Q: What does HSE06 ΔSCF on r2SCAN+rVV10 geometries give for a surface O atom (bonded to Zn and Ga, and to Zr of the adsorbate; 0.6 Å below the adsorbate-free surface's top heavy atom) beside reacted Zr(NMe2)4 (turned into C8H25N4Zr (with H from the slab, on Ga and O)) on amorphous InGaZnO4 surface with OH at an areal density of 6.9 nm⁻² (coverage 0.86 per nm²) (remark: its lab check passed, but had no case like this; one small patch, and a learned potential made the glass; the surface is metastable, as it has a lower form; other products may be lower)?
A: The core-level O 1s binding energy (from the vacuum level of the adsorbate-free surface, calibrated to one measured line) is 534.46 eV and the core-level O 1s binding-energy shift (relative to the substrate's own line) is -0.07 eV.

Q: What does RPBE//rev-vdW-DF2 give for the decomposition step of surface-bound cyclic C(CHCH2)CHCHCHCH to cyclic C(CHCH)CHCHCHCH plus adsorbed H on Rh(211) (remark: not checked against measurements)?
A: The reaction energy (each species adsorbed separately) is 0.54 eV.

Q: What does DD-r2SCAN give for the point defect V_O in ferroelectric orthorhombic HfO2 (on the O site with 4 Hf neighbours at a mean 2.18 Å, net spin 1 μB at charge -1 and 0 μB at charge -2) (remark: such values missed their lab check)?
A: The emission width at 0 K (hole capture at charge -2) is 0.46 eV.

Q: What does LC-ωPBE-D3(BJ)/SMD//B3LYP-D4 with no outer waters and a literature proton hydration energy give for the reaction [YF(H2O)7]²⁺ ⇌ [YF(OH)(H2O)6]⁺ + H⁺ in aqueous solution (remark: the same calculation in ωB97M-V/SMD missed its lab check; the method's mean absolute error on like measurements is 4.1 log units)?
A: The pKa at 25 °C is 12.0.

Q: What does r2SCAN give for a suspended (100)-oriented film, 1.29 nm in thickness, of NiAl in #221 (9 atomic layers, both faces Al-terminated, with 6.1 O atoms/nm² adsorbed in an ordered layer on the top face)?
A: The relaxed interlayer spacing (layers 1 and 2 from the top) is 1.437 Å, the relaxed interlayer spacing (layers 2 and 3 from the top) is 1.437 Å and the relaxed interlayer spacing (layers 3 and 4 from the top) is 1.424 Å.

Q: What does scalar-relativistic r2SCAN give for an isolated pair of neutral K and Sr atoms (lowest electronic state found)?
A: The highest occupied orbital energy (1.2 Å apart) is -3.17 eV, the highest occupied orbital energy (1.3 Å apart) is -2.48 eV, the highest occupied orbital energy (1.4 Å apart) is -2.04 eV, the highest occupied orbital energy (1.5 Å apart) is -1.82 eV, the highest occupied orbital energy (1.6 Å apart) is -1.71 eV and the highest occupied orbital energy (1.8 Å apart) is -1.98 eV.

Q: What does ωB97X-D3(BJ) give for gaseous C6F6⁻ (doublet, anion of: hexafluorobenzene)?
A: The lowest Hirshfeld spin population on one C atom is 0.07 and the highest Hirshfeld spin population on one C atom is 0.24.

Task: estimate the r2SCAN result for N occupying the oxygen site in amorphous 5:1:3 In-Ga-Zn oxide (charge +1, as N bonded to an O, with O bonded to Ga at 1.98 Å, In at 2.33 Å, and N bonded to Zn at 1.97 Å, In at 2.19 Å, In at 2.29 Å) (remark: a learned potential made the glass).
Answer: O-N bond length 1.550 Å, highest harmonic wavenumber of the defect's atoms, with the host held 696 cm-1, Bader charge of that O -0.95 e and Bader charge of that N -0.84 e

Q: What does HSE06 give for the point defect Be_C in 4H-SiC (on the 2a site with 4 Si neighbours at a mean 1.89 Å) (remark: a charge may not be stable; the host's gap may be too narrow)?
A: The transition level above valence band (+4/+3) is 0.75 eV, the transition level below conduction band (+4/+3) is 2.39 eV, the transition level above valence band (+3/+2) is 0.86 eV and the transition level below conduction band (+3/+2) is 2.28 eV.

Q: What does binary-encounter-Bethe (BEB) theory on Hartree-Fock orbitals with an ωB97M-V threshold give for gaseous Rh(SiH3)(CO)3 (name: tricarbonyl(silyl)rhodium) (remark: not checked against measurements; Hartree-Fock's electronic state may differ from DFT's)?
A: The total electron-impact ionization cross section at 10 eV is 0.276 Å², the total electron-impact ionization cross section at 12 eV is 0.820 Å², the total electron-impact ionization cross section at 15 eV is 2.45 Å², the total electron-impact ionization cross section at 20 eV is 5.27 Å², the total electron-impact ionization cross section at 30 eV is 10.5 Å² and the total electron-impact ionization cross section at 50 eV is 15.2 Å².

Q: What does ωB97M-V//ωB97X-D3(BJ) give for the gas-phase dissociative ionization e⁻ + MoCp(CO)2(NO) → MoCp(CO)2 + NO⁺ + 2 e⁻ (remark: not checked against measurements; far from the other functionals)?
A: The thermochemical threshold energy at 0 K is 12.43 eV.

Q: What does LDA give for vacancy-compensated Al-doped Hf0.5Zr0.5O2 in the antipolar Pbca structure, 6.25% Al on cation sites, 1.56% V_O on O sites (clamped to the polar phase's (111) plane at -2% biaxial strain, in its own lowest orientation, one quasi-random Hf15Zr15Al2O63 cell) (remark: not checked against measurements)?
A: The shortest edge of the pseudocubic cell is 4.911 Å, the middle edge of the pseudocubic cell is 4.977 Å and the longest edge of the pseudocubic cell is 5.131 Å.

Task: estimate the r2SCAN+rVV10 result for the reaction Hf(MeCp)2Me(OMe) → C14H19HfO* + H* (by C-H scission; Hf(MeCp)2Me(OMe) = methoxo(methyl)bis(methylcyclopentadienyl)hafnium) at a full inhibitor layer of aniline (bound by aniline → C6H6N* + ½ H2; 1.9 per nm²), less one molecule per cell, on Ru (0001), bare (1.57 nm² cell) (remark: not checked against measurements; other bonds change too).
Answer: reaction energy (from the separated reactants to the adsorbed products) -2.42 eV

Q: What does ωB97X-D3(BJ) give for gaseous Co(iPr-amd)⁺ (quartet, cation of: (N,N'-diisopropylacetamidinato)cobalt)?
A: The zero-point energy is 6.688 eV.

Q: What does HSE06-D3(BJ)//r2SCAN+rVV10 give for the vacancy left by removing a top Al atom (originally bonded to 4 F and 2 O) and 3 F on amorphous AlOF (in a rebuilt form of the surface, 1.39 nm² cell) (remark: not checked against measurements; one site of one small amorphous model)?
A: The change in energy once the other metal atoms can change sites is -0.62 eV.

Task: estimate the r2SCAN + T-matrix and Boltzmann transport result for the point defect Be_Si in diamond cubic Si in #227 (charge -2, no free-carrier scattering, 1e20 defects/cm³) (remark: this method missed its lab check on dopants that give free carriers).
Answer: mean phonon-defect scattering rate (1 THz) 0.030 ns⁻¹, mean phonon-defect scattering rate (1.5 THz) 0.15 ns⁻¹, mean phonon-defect scattering rate (2 THz) 0.49 ns⁻¹, mean phonon-defect scattering rate (3 THz) 3.1 ns⁻¹, mean phonon-defect scattering rate (4 THz) 13 ns⁻¹ and mean phonon-defect scattering rate (6 THz) 23 ns⁻¹

Task: estimate the PBEsol on rescaled r2SCAN geometries result for a suspended (111)-oriented film, 0.84 nm in thickness, of PtAl in #198 (12 atomic layers, unlike faces with the top one Pt-terminated and cut 0.87 Å above the next Al layer).
Answer: density of states at the Fermi level 0.403 states/(eV atom)

Q: What does PBE0-D3(BJ)/SMD//B3LYP-D4 give for the aqueous cleavage of the Si-N bond of Si(OSi(OH)3)(OH)2-NHSiH3 (a cluster model of nitride with silica on it) by water (helped by H3PO4) (3 further explicit waters, etchant at 1 mol/L, associative path) (remark: this method missed its lab check; ωB97M-V's Si-N barriers are far below those from measured etch rates)?
A: The Gibbs energy barrier at 25 °C (largest rise from the reactants or any minimum reached first) is 35.5 kJ/mol and the log10 of the Eyring rate per bond in s⁻¹ (25 °C, 1 mol/L of etchant) is 6.6.

Q: What does r2SCAN with HSE06 band edges give for the point defect Mg_i in beta-Si3N4 (remark: a lower state may be missing; the host's gap may be too narrow)?
A: The transition level above valence band (+2/+1) is 4.31 eV, the transition level below conduction band (+2/+1) is 1.46 eV, the transition level above valence band (+1/0) is 4.60 eV and the transition level below conduction band (+1/0) is 1.17 eV.

Task: estimate the B3LYP-D4/C-PCM result for the first transition state in the aqueous cleavage of the Ti-N bond of Ti(OH)3-NHTi(OH)3 (a cluster model of the oxidised surface of a nitride of Ti) by H2SO4 (3 further explicit waters, etchant at 1 mol/L, its parts already together, a path on which the metal first binds the new group; at this point: Ti-O forms).
Answer: Ti-N distance (bond to the leaving group) 2.144 Å, magnitude of the imaginary frequency 93 cm-1, Ti-O distance (forming bond) 2.679 Å and angle between the forming bond and the bond to the leaving group 82 degrees

Q: What does harmonic transition-state theory on optB88-vdW//rev-vdW-DF2 give for the elementary step AlH(CH3)2F* → AlH(CH3)F* + CH3* on Al-terminated γ-phase TiAl(110) (remark: the same calculation in rev-vdW-DF2 missed its lab check on barriers; further bonds break past the saddle)?
A: The log10 of the forward rate constant in s⁻¹ (200 °C) is 7.6, the log10 of the forward rate constant in s⁻¹ (300 °C) is 8.2, the log10 of the forward rate constant in s⁻¹ (400 °C) is 8.6 and the log10 of the backward rate constant in s⁻¹ (300 °C, per site at unit coverages) is 8.7.

Q: What does r2SCAN give for an extra Na atom in hydrogenated amorphous silicon carbonitride (SiCN:H) with 39% H (charge 0, mean over cells' lowest sites) (remark: the glass is a bond-switching model; charge or spin leaves the guest in some cells)?
A: The Bader charge of Na is 0.76 e and the net spin moment is 1 μB.

Task: estimate the r2SCAN result for a Zn atom (bonded to 4 O; to 5 O without the defect; 3.18 Å from the defect) at interstitial H (charge -1; as H on metal; nearest metals Zn at 1.6 Å, Zn at 1.9 Å, In at 2.7 Å, Zn at 2.9 Å and Zn at 2.9 Å) in amorphous oxide of In and Zn in the atomic ratio 1:3 (remark: not checked against measurements; a learned potential made the glass; usually not the lowest form at this charge; includes a lasting rearrangement of the glass; without the cell's charged background, about 0.2 eV higher per unit of positive charge; with the core hole its sign may differ).
Answer: initial-state Zn 1s binding-energy shift (relative to its element's mean in the defect-free film) -0.20 eV and initial-state Zn 1s binding-energy shift (relative to the same atom without the defect) 0.08 eV

Task: estimate the r2SCAN + Boltzmann transport with a constant relaxation time result for SrAl2Ge2 in P-3m1 (r2SCAN structure) (remark: this method missed its lab check on Hall coefficients for a constant mean free path; its Fermi surface is small, so slight doping could change this greatly; it has a gap, or nearly one, in some functional, so may be no metal; the mean Hall coefficient's sign depends on the scattering that is assumed; so anisotropic that a polycrystal's value can lie far from the mean).
Answer: ordinary weak-field Hall coefficient at 295 K (negative if electron-like) (field along a) 50.6 ×10⁻¹⁰ m³/C, ordinary weak-field Hall coefficient at 295 K (negative if electron-like) (field along c) 96.7 ×10⁻¹⁰ m³/C and ordinary weak-field Hall coefficient at 295 K (negative if electron-like) (averaged over directions) 66.0 ×10⁻¹⁰ m³/C